Calculated properties

At the r2SCAN meta-GGA level, neutral Ta on the Nb site in Ta2NbRh2Co7 (P4mm) (48-atom cell) shows a near-Fermi-level density of states (DOS, window half-width ≈ 0.4 eV) of 0.785 states/eV per atom.
According to r2SCAN+rVV10, Ti2Pt3Ni3 (Pmmm) has a near-Fermi-level density of states (DOS, window half-width ≈ 0.4 eV) of 0.504 states/eV per atom.
At the GGA-PBEsol level, the (0001) facet of Pd3Cu (P6_3/mmc) (4.4 Å film) (remark: doubtful) shows a near-Fermi-level density of states (DOS, window half-width ≈ 0.2 eV) of 1.391 states/eV per atom.
At the HSE06 hybrid DFT level, the (110) surface of Nb5IrRh4 (P4/mmm) (4.0 Å film) (remark: doubtful: it includes the strain energy of another functional's geometry) shows a γ_surf of 2.59 J/m2.
According to DFT-LDA, a neutral P vacancy in CaMnNiP2 (I-4m2) (25-atom cell, from the pure elements) (remark: doubtful: it includes the strain energy of another functional's geometry) has a ΔEf of 3.25 eV.
At the rVV10 level, As substituting for S (site 4 of 7) in NbW3S7Se (Cm) (1 in 14) shows a substitutional energy of 2.19 eV.
According to MVS, PbFCl-type NdSeF has a maximum local spin moment of 2.984 Bohr magnetons.
According to HSE06 hybrid DFT, the (010) facet of PbSnSTe (P2_1/m) (6.5 Å film) has a conduction band minimum below the vacuum level of 3.81 eV.
At the HLE16 level, a neutral Mg vacancy in MgIn2HfO6 (R3) (40-atom cell) shows a calculated widest band gap in the vicinity of the Fermi level of 3.184 eV and a calculated energy gap between occupied and unoccupied states of 0.177 eV.
At the PET-MAD-S 1.6 (machine-learned potential) level, ordered Ta0.5Nb0.5W0.5Mo0.5 (F-43m) shows a polycrystalline P-wave velocity of 4.281 km/s, a transverse sound velocity vt of the polycrystalline aggregate of 2.169 km/s and a θD^el of 282.2 K.
At the GGA-PBEsol level, the (001) facet of VGe2O6 (C2/c) (5.2 Å film) shows a γ_surf of 0.95 J/m2.
At the HSE06 hybrid DFT level, a neutral Sb vacancy (site 1 of 4) in Ga7PAs2Sb4 (Imm2) (28-atom cell, from the pure elements) (remark: doubtful: it includes the strain energy of another functional's geometry) shows a ΔEf of 3.08 eV.
At the GGA-PBEsol level, the (001) facet of YAgSe2 (P2_12_12_1) (13.6 Å film) shows a γ_surf of 0.53 J/m2.
According to HISS, B incorporated on the C sublattice in Ti4SiC2S (P-6m2) (1 in 8) has a near-Fermi-level density of states (DOS, window half-width ≈ 0.4 eV) of 0.255 states/eV per atom.
According to HISS, CoSeBr (C2/m) has a calculated band gap of 2.15 eV.
At the HSE12 level, a (10-10) slab of La3IrNi2Zn3 (about 12 Å thick (on the ordered crystal's own axes)) shows a near-Fermi-level density of states (DOS, window half-width ≈ 0.2 eV) of 0.525 states/eV per atom.
According to HSE06 hybrid DFT, the (11-20) facet of Zr2C (R-3m) (5.0 Å film) has a work function of 3.13 eV.
According to HSE06 hybrid DFT, a (001) slab of TaNb11 (about 15 Å thick, with Cr for the outermost Nb) has a near-Fermi-level density of states (DOS, window half-width ≈ 0.2 eV) of 0.852 states/eV per atom, a spin polarisation in the vicinity of the Fermi level of 7.75 % and a maximum local spin moment of 3.464 Bohr magnetons.
At the OFR2 level, Ti3Ge (Pm-3n) shows a near-Fermi-level density of states (DOS, window half-width ≈ 0.4 eV) of 1.386 states/eV per atom.
At the GGA-PBEsol level, a neutral Pd vacancy (next to 4 La and 8 Pd) in LaPd6Bi (P4/mmm) (32-atom cell) shows a near-Fermi-level density of states (DOS, window half-width ≈ 0.4 eV) of 0.378 states/eV per atom.
At the HSE06 hybrid DFT level, a neutral Ag vacancy (next to 2 Ag, 3 Al and 7 Zn) in Ag3Zn4Al2 (C2/m) (36-atom cell, from the pure elements) (remark: doubtful: it includes the strain energy of another functional's geometry) shows a ΔEf of 0.45 eV.
At the PBEsol+DMFT level, the (001) facet of perovskite ScCrO3 (7.5 Å film) (remark: not the ground state) shows a maximum long-time d-shell magnetic moment in the paramagnetic phase of 2.878 Bohr magnetons and a largest instantaneous d-electron local moment of 3.027 Bohr magnetons.
According to optPBE-vdW, a 2D slab of InSbGeTe4 (R3m) (1 layer) (remark: doubtful) has a VBM depth below vacuum of 5.51 eV.
According to RS-DDH, SnS2 (R-3m) has a calculated widest band gap in the vicinity of the Fermi level of 2.372 eV and a calculated energy gap between occupied and unoccupied states of 2.372 eV. When SnS2 (berndtite, P-3m1) is measured, the band gap is 2.1 eV.